Simulation summary

| Formula | Symmetry | Theory | Remark | Result |
|---|---|---|---|---|
| ordered Nb₀.₅Ta₀.₅Mo₂ | Cmmm, orthorhombic | LDA | - | volume 15.8 Å^3/atom |
| N1 O2 Sr1 Ta1 | P4mm, tetragonal | mBJ | - | CBM effective mass 0.62 m0 |
| Cs1 La1 O8 Te2 | P3̄m1, trigonal | BEEF-vdW | doubtful | harmonic average of the effective mass of holes over crystal directions 3.308 m0 |
| Mo1 Se3 Te1 Zr1 | P3m1, trigonal | r2SCAN+rVV10 | without LO-TO splitting | top zone-centre optical mode 298 cm⁻¹ |